Task: estimate the LAK on r²SCAN geometries result for an O atom (bonded to 2 In and 2 Zn; 2.70 Å from the defect) at an O vacancy holding one H (charge -1; as H on metal; the missing O was bonded to 2 In, 1 Ga and 1 Zn; nearest metals Zn at 1.9 Å, Ga at 2.0 Å, In at 2.6 Å, In at 2.8 Å and Ga at 3.2 Å) in amorphous InGaZnO4 of low density (5.53 g/cm³) (remark: such values missed their lab check; a learned potential made the glass; metals trap two of the electrons, and in HSE06 such forms are almost never as stable as charge +1).
Answer: NQCC C_Q for ¹⁷O -2.35 MHz

Task: estimate the a mean-field microkinetic model on r²SCAN+rVV10//rev-vdW-DF2 (worse than guessing on published processes) result for thermal ALD of TiAl on Al-terminated γ-TiAl(110) from TiBr4, then Al(CH3CH(CH2)CH3)3 (doses: 10 Pa for 2 s then 100 Pa for 10 s, with 5 s purges) (remark: this model missed its lab check; saturation is unsure, as dense layers rebuild the surface; the slab's lower magnetic state isn't used; growth, off the film's composition, with solid TiC favoured; the co-reactant alone keeps depositing its own metal; the outcome rests on a by-product's vapour pressure, which is very unsure).
Answer: net number of Al atoms deposited per unit area per cycle at 200 °C 1.3 atoms/nm² and net number of Ti atoms deposited per unit area per cycle at 200 °C 0.44 atoms/nm²

Task: estimate the DFT-r2SCAN result for silicon at the Σ13 (314̄0)[0001] symmetric tilt boundary of hexagonal close-packed Ru (solute at its minimum-energy site, area per solute 0.83 nm²).
Answer: shortest Si-Ru distance from the solute 2.38 Å, QTAIM charge of the Si solute 0.52 e and Voronoi polyhedral volume of the Si solute atom 13.2 Å3

Task: estimate the r²SCAN+rVV10 result for one Pt atom on free-standing monolayer 1H-MoS2 with one S vacancy in the upper face, at 6% biaxial tension (where it lands from below) (remark: this method missed its lab check).
Answer: z coordinate relative to the sheet's mid-plane -1.19 Å

Q: What does B3LYP-D4/C-PCM give for the fourth transition state in the aqueous cleavage of the Si-O bond of SiF3-OSi(OH)3 (a cluster model of SiO2) by two HF (3 further explicit waters, etchant at 1 mol/L, its parts already together, associative path; at this point: Si-O breaks)?
A: The distance between the central Si and the leaving O is 3.203 Å and the imaginary frequency (absolute value) is 37 cm-1.

Q: What does BEEF-vdW on rescaled rev-vdW-DF2 geometries give for one titanium atom substituting for nickel in the uppermost plane of the nickel-terminated (100) face of delta-Ni₂Si (axis convention b < a < c) (remark: the same calculation in rev-vdW-DF2 missed its lab check on pure metals; the clean slab may be magnetic)?
A: The Ti-on-Ni substitutional formation energy E_form with chemical potentials from the elemental solids (Ni ferromagnetic) is 0.11 eV.

Q: What does optB88-vdW//rev-vdW-DF2 give for the formation of Mo(OH)Cl* and NH* from Mo(NH)(OH)Cl* on the Mo/N-terminated (001) facet of β-phase Mo₂N (remark: the same calculation in rev-vdW-DF2 missed its lab check; a much lower path may exist)?
A: The forward activation barrier from the adsorbed reactant is 1.18 eV.

Q: What does ωB97M-V//ωB97X-D3(BJ) give for gaseous MoCpH(CO) (name: carbonyl(cyclopentadienyl)hydridomolybdenum)?
A: The contribution of molybdenum 4d atomic orbitals to the molecular orbital that loses an electron on vertical ionization is 75 %, the contribution of carbon 2p atomic orbitals to the molecular orbital that loses an electron on vertical ionization is 12 %, the contribution of oxygen 2p atomic orbitals to the molecular orbital that loses an electron on vertical ionization is 10 % and the hole-orbital RMS radius (vertical ionisation) is 1.6 Å.

Q: What does DFT-r2SCAN give for an H atom (neighbours Ga at 1.57 Å (which has 3 O); nearest O at 2.54 and 2.74 Å) at interstitial H (charge -1; as H on metal; nearest metals Ga at 1.6 Å, Ga at 2.4 Å, Zn at 2.4 Å, Ga at 2.8 Å and Zn at 2.9 Å) in a-In–Ga–Zn–O with cation ratio In:Ga:Zn = 1:3:2 (remark: such values missed their lab check, which had only other elements; a learned potential made the glass; usually not the lowest form at this charge; includes a lasting rearrangement of the glass)?
A: The NQCC C_Q for ²H is 0.070 MHz and the electric-field-gradient (EFG) asymmetry η is 0.05.

Q: What does ωB97M-V//r²SCAN+rVV10 give for the reaction Si-H* + HfI4 → Si-I* + HfHI3 on silicon (100) surface, 2×1 dimer reconstruction, with one hydrogen atom on each dimer atom (1.18 nm² supercell) (remark: r2SCAN+rVV10 missed its lab check on barriers)?
A: The activation barrier relative to the adsorbed state is 1.05 eV and the energy of the transition state with respect to the separated reactants is 0.43 eV.

Task: estimate the r²SCAN+rVV10 result for Si₂H₆ on a free-standing graphene monolayer (adsorbed without dissociation, 0.77/nm²).
Answer: slab deformation energy 0.00 eV, E_def(adsorbate) 0.05 eV, ΔE_int of the deformed adsorbate and slab -0.33 eV and dispersion component of the adsorption energy from the nonlocal correlation functional -0.21 eV

Task: estimate the r²SCAN+rVV10 result for the reaction OH* + CF3COOH → O2CCF3* + H2O (surface group's replacement) on MgO(111) hydroxylated to 13.1 bridging OH per nm² (0.91 nm² surface cell) (remark: not checked against measurements).
Answer: E_ads before reaction (negative = bound) -0.09 eV, energy of the separated products relative to the separated reactants -0.82 eV, reaction energy from separated reactants to adsorbed products, before desorption -1.33 eV and energy of desorption of the gaseous product 0.51 eV